First-principles data

trigonal LuHBrI in No. 164
functional: r2SCAN+D3(BJ)
electron effective mass m*: 0.74 m0

orthorhombic RbKC₂O₂ in No. 63, +3% [010] uniaxial strain
functional: HSE06
electron effective mass m*: 0.63 m0

tetragonal Pb₂SSe in No. 99
functional: GLLB-SC
electron effective mass m*: 0.21 m0

triclinic C₁₆H₁₀CdN₄O₂ in No. 2
functional: HSE06+D3(BJ)
electron effective mass m*: 6.13 m0

rhombohedral barium hexafluoronickelate(IV) in No. 166, +3% (0001) biaxial strain
functional: PBEsol
remark: doubtful
electron effective mass m*: 2.15 m0

cubic SiC₂N₄ in No. 224, +3% (001) biaxial strain
functional: PBEsol
electron effective mass m*: 0.77 m0

monoclinic C₁₈H₁₆O₄S₂ in No. 14, external pressure of 2 GPa
functional: rVV10
remark: doubtful
electron effective mass m*: 6.71 m0

SiCl4 in I-43m, at 2 GPa
functional: rVV10
electron effective mass m*: 0.75 m0

tetragonal LiAgIn₂Se₄ in No. 82
functional: GLLB-SC
electron effective mass m*: 0.16 m0

3C-SiC in F-43m, +1% biaxial strain in the (111) plane
functional: AM05
electron effective mass m*: 0.29 m0
expt.: unstrained SiC (3C, F-43m): electron mass 0.32 m_e (conductivity)

SnPbGe4Si10 in Amm2, -0.75% biaxial strain in the (010) plane
functional: PBEsol
remark: doubtful: the gap is so narrow that the bands may be inverted
electron effective mass m*: 0.19 m0

Sc2Se2Te in Immm, -1% biaxial strain in the (001) plane
functional: PBEsol
remark: doubtful: the gap is so narrow that the bands may be inverted
electron effective mass m*: 0.40 m0

monoclinic Ga₄Al₂P₃As₃ in No. 6, +2.4% [100] uniaxial strain
functional: PBEsol+D3(BJ)
electron effective mass m*: 0.20 m0

triclinic C₂₀H₁₄N₄ in No. 2, external pressure of 3 GPa
functional: vdW-DF2
electron effective mass m*: 1.83 m0

rhombohedral Pb₃ZnSTe₃ in No. 160
functional: PBEsol
electron effective mass m*: 0.85 m0

trigonal BaAg₂C₂O₆ in No. 147
functional: MGGAC
electron effective mass m*: 0.67 m0

Ca3PbSe4 in P4/mmm
functional: r2SCAN
electron effective mass m*: 0.18 m0

CsRb2CdF5 in Immm, -2.25% biaxial strain in the (100) plane
functional: PBEsol
electron effective mass m*: 0.49 m0

tetragonal K₂NaLaF₆ in No. 87, +1.5% biaxial strain in (001), no Poisson relaxation
functional: PBEsol
electron effective mass m*: 0.57 m0

SnGeO4 in Cmmm, -2.4% biaxial strain in the (100) plane
functional: vdW-DF-C09
electron effective mass m*: 0.21 m0

ScTa3O9 in Pnma
functional: LDA
electron effective mass m*: 1.05 m0

bismuth(III) oxyiodide, two-dimensional crystal, in-plane strain: +0.75%, biaxial
functional: LDA
electron effective mass m*: 0.17 m0

rhombohedral Ca₄N₂BrI in No. 166
functional: r2SCAN
electron effective mass m*: 0.57 m0

tetragonal Sr₃HfSnO₇ in No. 107
functional: MS-PBEl
electron effective mass m*: 0.45 m0

monoclinic C₄H₄N₈ in No. 14, external pressure of 1 GPa
functional: r2SCAN+D3(BJ)
electron effective mass m*: 1.51 m0

MgHg2Zn3Te6 in Pmm2
functional: PBEsol
electron effective mass m*: 0.05 m0

C8H10N2 in P21/c, at 8 GPa
functional: non-SCC DFTB+LJ (tight binding)
remark: doubtful
electron effective mass m*: 5.13 m0

tetragonal MgCd₂ZnSe₄ in No. 111
functional: HSEsol
electron effective mass m*: 0.14 m0

tetragonal K₃Tl₂AuO₂Te in No. 115
functional: r2SCAN
electron effective mass m*: 0.58 m0

rhombohedral MgZn₆Te₇ in No. 160, +2.25% (112̄0) biaxial strain
functional: PBEsol
electron effective mass m*: 0.08 m0

graţianite (MnBi₂S₄), FM ordering
functional: WC
electron effective mass m*: 0.31 m0

ScGa5B2N8 in P3m1, on the lattice of ScAl5B2N8
functional: PBEsol
electron effective mass m*: 0.78 m0